Simulation summary

Q: What does DFT (LDA) give for monoclinic MoPtSe8VW (No. 3) (remark: doubtful: it includes the strain energy of another functional's geometry)?
A: The ΔH_mix relative to MoVPt2Se8 (P2) and MoVW2Se8 (P2) is 19.86 meV atom⁻¹.